Computed values

[HSE06-D3(BJ)//r2SCAN+rVV10] amorphous Ta2O5 surface with an OH density of 4.7 nm⁻², reaction O-H* + Ru(EtCp)2 → O-Ru(EtCp)* + EtCpH (Ru(EtCp)2 = bis(ethylcyclopentadienyl)ruthenium) at a full inhibitor layer of butanethiol (bound by BuSH + OH* → C4H9S* + H2O; 3.1 per nm²), supercell area of 1.27 nm² (remark: not checked against measurements; one patch of a glass that a learned potential made; the separated products may be too high; the slab has a lower form): energy of the separated products relative to the separated reactants = 1.06 eV
[RPBE//rev-vdW-DF2] reaction Ru(CH2CHCHCH2)(PhEt)* → Ru(CH2CHCHCH)(PhEt)* + H* on Ru(0001) precovered with 7.5 NH per nm², 1.59 nm² cell, PhEt: ethylbenzene: transition-state level on the energy profile, with the gas-phase reactant as zero = 2.96 eV, TS energy shift, covered minus clean surface, gas-referenced = 2.52 eV
[scalar-relativistic Hartree-Fock] isolated neutral Be–Zr diatomic system, lowest state found, referenced to the free atoms (remark: not checked against measurements): E_int at R = 0.1 Å = 10967.2 eV, E_int at R = 0.125 Å = 7567.9 eV, E_int at R = 0.15 Å = 5468.4 eV, E_int at R = 0.2 Å = 3177.8 eV, E_int at R = 0.25 Å = 2061.6 eV, E_int at R = 0.3 Å = 1423.8 eV
[harmonic transition-state theory on RPBE//rev-vdW-DF2] hydrogen transfer from adsorbed CH3CH2CH3 to the Si-terminated TiSi(210) surface (b < c < a setting) to form adsorbed CH3CH2CH2 (remark: the reactant is unbound in this method, so this means little): decadic logarithm of the forward rate coefficient in s⁻¹ at 200 °C = -1.0, decadic logarithm of the forward rate coefficient in s⁻¹ at 300 °C = 1.2, decadic logarithm of the forward rate coefficient in s⁻¹ at 400 °C = 2.8
[r2SCAN ΔSCF on r2SCAN+rVV10 geometries] OH-terminated amorphous Al2O3 (7.2 OH nm⁻²), Cl atom (bonded to Si; Cl-Si 2.21 Å; one of 2 alike) of intact adsorbed Si2Cl6, adsorbed at a surface density of 0.90 × 10¹⁴ per cm² (remark: not checked against measurements; one small patch, and a learned potential made the glass; the surface is metastable, as it has a lower form; a bond of the surface opens): ΔEB(Cl 2p3/2) relative to Si-bonded Cl in Si2Cl6 gas = -2.64 eV, initial-state Cl 2p3/2 chemical shift referenced to Si-bonded Cl in the free Si2Cl6 molecule = -1.73 eV, Cl 2p3/2 BE shift due to final-state effects, referenced to Cl bound to Si in Si2Cl6 vapor = -0.91 eV
[LAK] cubic Au2ScAl [Fm-3m, cubic], r2SCAN lattice parameters and atomic positions: ρ₀λ product (constant mean free path approximation) = 10.6 ×10⁻¹⁶ Ω m²
[scalar-relativistic Hartree-Fock] an isolated pair of neutral Ne and In atoms, lowest electronic state found, spin-unrestricted (remark: unlike r2SCAN's): Nα − Nβ at R = 0.5 Å = 3, Nα − Nβ at R = 0.8 Å = 3
[ωB97M-V//ωB97X-D3(BJ)] gaseous ZnH, name: zinc monohydride: cation energy change on optimisation from the neutral molecule's geometry = -0.06 eV, negative-ion energy change on relaxing from the neutral's geometry = -0.07 eV
[transition-state theory on optB88-vdW//r2SCAN+rVV10 (no better than guessing on published processes)] bare Mo(110) vs. amorphous Si3N4, NH2 and NH densities 4.3 and 4.3 nm⁻², initial uptake of MoCl5 after the inhibitor ethanol (100 Pa; a full layer wherever it stays), precursor gas at 10 Pa (remark: r2SCAN+rVV10 missed its lab check on sticking probabilities; first steps on ideal surfaces, not a film's selectivity; one patch of a glass that a learned potential made; the slab has a lower form; this approach missed its lab check on selectivity; uptake on Mo(110) is rough; uptake on Si3N4 is rough): log10 of the uptake rate ratio of Mo(110) to Si3N4 at 250 °C = 0.0, log10 of the uptake rate ratio of Mo(110) to Si3N4 at 400 °C = 0.0, log10 of the uptake rate ratio of Mo(110) to Si3N4 at 550 °C = 0.4
[transition-state theory on rev-vdW-DF2//r2SCAN+rVV10] clean (111) facet of Cu, reaction HfCp(NMe2)3 → Hf(C5H5)(NMe2)2* + NMe2* (HfCp(NMe2)3 = (cyclopentadienyl)tris(dimethylamido)hafnium) at a full inhibitor layer of 1-octanethiol (bound by OctSH → C8H17S* + ½ H2; 6.1 per nm²), 1.48 nm² supercell, gas pressure 10 Pa (remark: not checked against measurements; a surface atom is drawn up, over an unknown barrier; from a constrained structure, not a true saddle; its electronic state is in doubt; with estimated vibrations): Arrhenius activation energy of the reaction from the adsorbed state at 250 °C = 4.34 eV, log10 of the rate constant from the adsorbed state in s⁻¹ at 250 °C = -32.0, log10 of the reaction probability per surface collision at 250 °C = -47.8
[r2SCAN-D4/SMD//B3LYP-D4] the aqueous cleavage of the Si-N bond of Si(OH)3-NHSiH3 (a cluster model of silicon nitride) by HF2⁻, 3 further explicit waters, etchant at 1 mol/L, associative path (remark: this method missed its lab check): relative Gibbs energy of the post-reaction complex (25 °C, separated reactants as zero) = -47.2 kJ/mol
[B2GP-PLYP-D3(BJ)//ωB97X-D3(BJ)] gas-phase dissociative ionization e⁻ + GaCl3(py) → GaCl3 + pyridine⁺ + 2 e⁻, py: pyridine (remark: not checked against measurements): thermochemical onset at 0 K = 10.72 eV
[RPBE on r2SCAN geometries] tetragonal MoSi2 [I4/mmm, tetragonal], interstitial tin diffusion (remark: not checked against measurements; a lower, disordered structure isn't counted): Em in the (001) plane = 2.26 eV, upper bound on the migration barrier for three-dimensional diffusion = 3.45 eV
[r2SCAN+rVV10] Ge(100)-2×1 with the dangling bond of every dimer atom saturated by one H, etch step (*Ge)2GeF2 + H2O(g) → (*Ge)GeF2(OH) + *GeH (H2O breaking the Ge-Ge back bond; once the site has reacted with 1 HF), in-plane cell area of 1.28 nm² (remark: not checked against measurements): E_ads of the reactant (negative if bound) = -0.39 eV, energy of reaction (infinitely separated reactants to product) = 0.19 eV
[a mean-field microkinetic model on rev-vdW-DF2 (worse than guessing on published processes)] thermal ALD cycle IrCl(CO)3 / purge / B2H6 / purge for Ir on Ir(111), doses: 10 Pa for 2 s then 100 Pa for 10 s, with 5 s purges (remark: this model missed its lab check; the model has no sink for the precursor's carbon, so any that stays limits growth; no sign that the precursor is stable; saturation is unsure, as dense layers rebuild the surface; rests on which adsorbates are assumed to crowd each other; the film may be impure): highest temperature of the ALD window, scanned from 50 to 400 °C = 175 °C
[DD-RSH-CAM] tetragonal GeSi3 [P-4m2, tetragonal], titanium in an interstitial position, chemically ordered alloy (remark: a lower state may be missing; a less sure level; less sure for a partly filled d or f shell; a charge may not be stable; this method missed its lab check): ε(2+/+) − Ev = 0.13 eV, Ec − ε(2+/+) = 0.76 eV